Computed values

We ran r²SCAN on SnRhBaGe in P4/nmm, tetragonal and found that its optical absorption per unit volume of a small spherical particle in water between 400 and 700 nm is 21 μm²/μm³ and its optical absorption per unit volume of a small spherical particle in water between 700 and 1350 nm is 5.5 μm²/μm³.
We ran r²SCAN on Y$_{6}$SiAs$_{2}$Se$_{3}$ in C2/m, monoclinic and found that its optical absorption per unit volume of a small spherical particle in water between 400 and 700 nm is 12 μm²/μm³ and its optical absorption per unit volume of a small spherical particle in water between 700 and 1350 nm is 16 μm²/μm³.